Q: What does LAK on r2SCAN geometries give for a Ga atom (neighbours O at 1.83, 1.84 and 1.86 Å; H at 1.63 Å; nearest metal Zn at 3.10 Å; 1.63 Å from the defect) at an O vacancy holding one H (charge -1; as H on metal; the missing O was bonded to 1 In, 1 Ga and 1 Zn; nearest metals Zn at 1.6 Å, Ga at 2.1 Å, In at 2.7 Å, In at 3.6 Å and In at 3.7 Å) in low-density amorphous structure of InGaZnO<sub>4</sub> at 5.24 grams per cubic centimetre (remark: such values missed their lab check; a learned potential made the glass; metals trap two of the electrons, and in HSE06 such forms are almost never as stable as charge +1; includes a lasting rearrangement of the glass)?
A: The quadrupole coupling C_Q of ⁷¹Ga is 8.8 MHz and the field-gradient asymmetry η is 0.72.

Q: What does r²SCAN give for a Ga atom (bonded to 4 O at 1.81 to 1.92 Å) in amorphous In-Ga-Zn oxide (In:Ga:Zn = 2:2:1) (defect-free, quenched sample 2) (remark: such values missed their lab check; a learned potential made the glass)?
A: The quadrupole coupling C_Q of ⁷¹Ga is 15.4 MHz and the field-gradient asymmetry η is 0.69.

Task: estimate the r²SCAN result for a Ga atom (with a share of the trapped electrons; neighbours O at 1.84, 1.84 and 1.94 Å; nearest metal In at 2.70 Å; 3.44 Å from the defect) at interstitial H (charge -1; as a hydroxyl; nearest metals In at 2.6 Å, In at 2.8 Å, Ga at 2.9 Å, Ga at 3.0 Å and Ga at 3.4 Å) in amorphous In-Ga oxide (In:Ga = 1:2) (remark: such values missed their lab check; a learned potential made the glass; metals trap two of the electrons, and in HSE06 such forms are almost never as stable as charge +1).
Answer: quadrupole coupling C_Q of ⁷¹Ga 14.1 MHz and field-gradient asymmetry η 0.41

Task: estimate the HSE06 on r2SCAN geometries result for a Ga atom (bonded to 4 O; 3.54 Å from the defect) at an O vacancy (charge +2; the missing O was bonded to 2 In and 1 Ga; nearest metals Ga at 2.5 Å, In at 2.5 Å, In at 2.6 Å, Ga at 2.7 Å and In at 3.4 Å) in non-crystalline In-Ga oxide of metal composition In:Ga = 1:1 (remark: such values missed their lab check; a learned potential made the glass).
Answer: quadrupole coupling C_Q of ⁷¹Ga 21.1 MHz

Task: estimate the LAK on r2SCAN geometries result for a Ga atom (bonded to 5 O; to 6 O without the defect; 3.82 Å from the defect) at an O vacancy holding one H (charge -1; as H on metal; the missing O was bonded to 3 Ga; nearest metals Ga at 1.8 Å, Ga at 2.0 Å, Ga at 2.3 Å, In at 2.8 Å and Ga at 2.9 Å) in amorphous In-Ga-Zn oxide (In:Ga:Zn = 1:4:1) (remark: such values missed their lab check; a learned potential made the glass; metals trap two of the electrons, and in HSE06 such forms are almost never as stable as charge +1; includes a lasting rearrangement of the glass).
Answer: quadrupole coupling C_Q of ⁷¹Ga 10.0 MHz

Task: estimate the r²SCAN result for a Ga atom (bonded to 4 O; 2.36 Å from the defect) at interstitial H (charge -1; as a hydroxyl; nearest metals Ga at 2.4 Å, Ga at 2.5 Å, In at 2.6 Å, Zn at 3.0 Å and In at 3.1 Å) in amorphous In-Ga-Zn oxide (In:Ga:Zn = 5:1:3) (remark: such values missed their lab check; a learned potential made the glass; it may ionize in a larger cell; metals trap two of the electrons, and in HSE06 such forms are almost never as stable as charge +1; includes a lasting rearrangement of the glass).
Answer: quadrupole coupling C_Q of ⁷¹Ga 19.1 MHz and field-gradient asymmetry η 0.82

Task: estimate the r2SCAN with semicore states result for a Ga atom (bonded to 5 O at 1.87 to 2.02 Å) in Ga<sub>2</sub>O<sub>3</sub> in the amorphous state (pristine structure from quench run 3) (remark: such values missed their lab check; a learned potential made the glass).
Answer: quadrupole coupling C_Q of ⁷¹Ga 7.0 MHz

Q: What does HSE06 on r2SCAN geometries give for a Ga atom (bonded to 6 O; 2.44 Å from the defect) at interstitial H (charge +1; as a hydroxyl; nearest metals Ga at 2.4 Å, In at 2.6 Å, Zn at 2.6 Å, Ga at 2.8 Å and In at 3.1 Å) in amorphous In-Ga-Zn oxide (In:Ga:Zn = 3:2:1) (remark: such values missed their lab check; a learned potential made the glass)?
A: The quadrupole coupling C_Q of ⁷¹Ga is 6.8 MHz.

Task: estimate the r²SCAN result for a Ga atom (bonded to 5 O; 3.95 Å from the defect) at an O vacancy (charge +2; the missing O was bonded to 2 In, 1 Ga and 1 Zn; nearest metals Zn at 1.8 Å, Ga at 2.5 Å, In at 2.6 Å, In at 2.7 Å and Zn at 3.5 Å) in non-crystalline In–Ga–Zn oxide with [In]:[Ga]:[Zn] = 4:2:3 (remark: such values missed their lab check; a learned potential made the glass; the structure isn't a minimum in HSE06).
Answer: quadrupole coupling C_Q of ⁷¹Ga 17.1 MHz and field-gradient asymmetry η 0.83

Q: What does LAK on r2SCAN geometries give for a Ga atom (bonded to 4 O; 3.60 Å from the defect) at an O vacancy holding one H (charge +1; as H on metal; the missing O was bonded to 1 In and 2 Ga; nearest metals Ga at 1.7 Å, In at 2.0 Å, Ga at 2.8 Å, Ga at 2.9 Å and Ga at 3.3 Å) in amorphous In-Ga-Zn oxide (In:Ga:Zn = 2:3:1) (remark: such values missed their lab check; a learned potential made the glass)?
A: The quadrupole coupling C_Q of ⁷¹Ga is 21.5 MHz.

Task: estimate the r²SCAN result for a Ga atom (with a share of the trapped electrons; neighbours O at 1.84, 1.87 and 1.87 Å; nearest metal Ga at 2.44 Å; 1.49 Å from the defect) at an O vacancy (charge 0; the missing O was bonded to 3 Ga; nearest metals Ga at 1.5 Å, Ga at 1.6 Å, Ga at 2.2 Å, Ga at 3.4 Å and Ga at 3.7 Å) in non-crystalline Ga-Zn oxide of metal composition Ga:Zn = 5:1 (remark: such values missed their lab check; a learned potential made the glass).
Answer: quadrupole coupling C_Q of ⁷¹Ga 13.4 MHz and field-gradient asymmetry η 0.55

Task: estimate the r²SCAN result for a Ga atom (bonded to 4 O; 3.39 Å from the defect) at interstitial H (charge -1; as H on metal; nearest metals Ga at 1.7 Å, Zn at 1.7 Å, Ga at 2.5 Å, Zn at 2.7 Å and Ga at 3.0 Å) in non-crystalline In–Ga–Zn oxide with [In]:[Ga]:[Zn] = 1:2:1 (remark: such values missed their lab check; a learned potential made the glass; usually not the lowest form at this charge; includes a lasting rearrangement of the glass).
Answer: quadrupole coupling C_Q of ⁷¹Ga -12.0 MHz and field-gradient asymmetry η 0.44